Simulation summary

NiZnGe (F-43m) / r2SCAN / CIE L*: 74 / CIE 1976 a* coordinate: 7 / b*: 2 / chroma (C*ab): 8
ZrSiS (P4/nmm) / r2SCAN / CIE L*: 73 / CIE 1976 a* coordinate: -1 / b*: 2 / chroma (C*ab): 3
YRh3Ge2 (Imma) / r2SCAN / CIE L*: 78 / CIE 1976 a* coordinate: 2 / b*: 11 / chroma (C*ab): 11
NiPtCuSn (F-43m) / r2SCAN / CIE L*: 76 / CIE 1976 a* coordinate: -4 / b*: 10 / chroma (C*ab): 11
Y2MgIn2 (P4/mbm) / r2SCAN / CIE L*: 75 / CIE 1976 a* coordinate: 0.00 / b*: 1 / chroma (C*ab): 1
Sb3O2S3 (I4/mmm) / r2SCAN+rVV10 / CIE L*: 71 / CIE 1976 a* coordinate: 2 / b*: 11 / chroma (C*ab): 12
Ca3Ag2Sn4 (C2/m) / r2SCAN / CIE L*: 74 / CIE 1976 a* coordinate: -1 / b*: -7 / chroma (C*ab): 7
Cu8Al (I4/mmm) / r2SCAN / CIE L*: 87 / CIE 1976 a* coordinate: 6 / b*: 13 / chroma (C*ab): 14
Ca2Zn4AlGe3 (P-4m2) / r2SCAN / CIE L*: 76 / CIE 1976 a* coordinate: 1 / b*: -6 / chroma (C*ab): 6
Ca2ZnAl2 (C2/m) / r2SCAN / CIE L*: 81 / CIE 1976 a* coordinate: 1 / b*: 5 / chroma (C*ab): 5
SrMgAl2Sn (Imm2) / r2SCAN / CIE L*: 80 / CIE 1976 a* coordinate: -2 / b*: -1 / chroma (C*ab): 2
Mg2Ni3Ge (R-3m) / r2SCAN / CIE L*: 79 / CIE 1976 a* coordinate: 3 / b*: 7 / chroma (C*ab): 7